CCSD(T)//ωB97X-D3(BJ) predicts that the gas-phase dissociation AlEt2 → AlEt + C2H5 (remark: not checked against measurements) has a ΔE_diss(0 K) of 1.63 eV. harmonic transition-state theory on r2SCAN+rVV10//rev-vdW-DF2 gives the reaction PH* → H* + P* on Rh(211) (remark: the same calculation in rev-vdW-DF2 missed its lab check on barriers; the slab's lower magnetic state isn't used) a log10 of the rate constant of the forward reaction in s⁻¹ at 200 °C of 11.3, a log10 of the rate constant of the forward reaction in s⁻¹ at 300 °C of 11.7, a log10 of the rate constant of the forward reaction in s⁻¹ at 400 °C of 11.9 and a log10 of the backward rate constant in site⁻¹ s⁻¹ at 300 °C and unit coverages of 6.3. PBE0-D3(BJ)/SMD//B3LYP-D4 predicts that aqueous-phase scission of the germanium–silicon bond in GeH(SiH₃)₂-SiH₃ (a molecular model for SiGe) by the HF₂⁻ ion (3 extra explicit H2O, [etchant] = 1 M, direct route, no adduct) (remark: this method missed its lab check; the change with temperature is unreliable; ωB97M-V's barriers for Ge and SiGe are far above those from measured etch rates) has a log10 k (Eyring, per bond, k in s⁻¹, 80 °C, 1 M etchant) of -14.4. ωB97M-V/SMD//B3LYP-D4 predicts that the aqueous cleavage of the Si-Si bond of Si(SiH3)2(OH)-SiH3 (a cluster model of silicon) by HF with H3O⁺ (3 further explicit waters, etchant at 1 mol/L, its parts already together, associative path) (remark: this method missed its lab check) has a gas-phase electronic term ΔE‡_gas of the Gibbs energy of activation at 25 °C of 143.3 kJ mol⁻¹, a continuum solvation contribution to the Gibbs energy of activation at 25 °C of -92.3 kJ mol⁻¹, a zero-point energy contribution to the Gibbs free energy of activation at 25 °C of 13.6 kJ mol⁻¹, a thermal enthalpy correction to ΔG‡ (excluding ZPE) at 25 °C of -0.6 kJ mol⁻¹ and an activation entropy term −TΔS‡ at 25 °C of 55.0 kJ mol⁻¹. r2SCAN+rVV10 gives perovskite SrTiO₃:Hf (1 Hf_Ti per 4 f.u.) ((110) film, +2% epitaxial strain, P1 structure, pseudocubic cell with a ≤ b) (remark: not checked against measurements; for one orientation of the dopants; omits the quantum motion that keeps real SrTiO3 non-polar; includes local shifts around the defects) an average polar shift of Ti in the a direction of 0.063 Å, an average b-axis polar displacement of titanium atoms of 0.059 Å and a mean Ti polar displacement along the c axis of 0.100 Å. PBE0-D3(BJ)//ωB97X-D3(BJ) gives gaseous SeO3 (name: selenium trioxide) (remark: this method's mean absolute error is over its lab check's limit) an electron affinity (adiabatic) of 3.34 eV. PBEsol on r2SCAN+rVV10 geometries gives a vacuum-separated Hf₀.₅Zr₀.₅O₂ (001) slab containing 6 cation planes and constructed from the non-centrosymmetric orthorhombic structure (space group Pca2_1) (polar along c, alternating Hf/Zr cation planes, 26 Å² surface cell with 1 HF added per face, faces named after the polarization direction as cut) (remark: not checked against measurements) a bulk energy of the parent phase with respect to monoclinic P21/c bulk of 55.8 meV per cation. r2SCAN-D4//ωB97X-D3(BJ) predicts that gaseous Zr(MeCp)2Me (name: methylbis(methylcyclopentadienyl)zirconium) (remark: not checked against measurements) has a VIE of 5.60 eV, an adiabatic ionisation potential (AIP) of 5.60 eV and a vertical electron affinity (VEA) of 0.04 eV. rev-vdW-DF2 gives the dissociation step *CH₃NH → *CH₃ + *NH on the (110) facet of W (remark: not checked against measurements) a reaction energy for separately adsorbed reactants and products of -1.40 eV. transition-state theory on optB88-vdW//r2SCAN+rVV10 predicts that the reaction [C5H9O2]* + Ru(EtCp)2 → EtCp* + [C5H9O2]Ru(EtCp) (Ru(EtCp)2 = bis(ethylcyclopentadienyl)ruthenium) at a full inhibitor layer of pivalic acid (bound by tBuCOOH + NH2* → C5H9O2* + NH3; 3.4 per nm²) on a-Si₃N₄ with 4.3 NH₂/nm² and 4.3 NH/nm² (A = 1.16 nm², P = 10 Pa) (remark: not checked against measurements; from a constrained structure, not a true saddle; its edge-sharing tetrahedra may be unusually reactive; one patch of a glass that a learned potential made; other bonds change too; the slab has a lower form; with estimated vibrations) has an activation energy of the reaction from the adsorbed state, from the local Arrhenius slope at 250 °C of 9.13 eV, a common logarithm of the forward reaction rate coefficient (per second, from the adsorbed state) at 250 °C of -75.0 and a log10 of the reactive sticking coefficient at 250 °C of -86.2. DD-r2SCAN gives gold in an interstitial position (Auᵢ) in alpha-Al₂O₃ (total spin moment of 1 μB in the +2 charge state and 0 μB in the +1 charge state) (remark: the same atoms are lower as another defect; it has rearranged away from the named sites) a configuration-coordinate difference ΔQ between the q = +2 and q = +1 equilibrium geometries of 5.97 amu^½ Å and a largest shift in atomic position between the relaxed +2 and +1 charge states of 0.40 Å. r2SCAN+rVV10 predicts that the etch step (*O)3Si(CF3) + H2O(g) → (*O)3Si(OH) + CHF3(g) (H2O replacing CF3) on α-cristobalite SiO2(101) with 4.9 single silanols per nm² (1.63 nm² cell) has a theoretical E_gap (thin slab, incl. surface states, before reaction) of 6.75 eV, a theoretical E_gap (thin slab, incl. surface states, TS) of 5.00 eV and a theoretical gap between the highest occupied and lowest unoccupied levels of the thin slab, surface states included, after the step and loss of any gaseous product of 6.71 eV.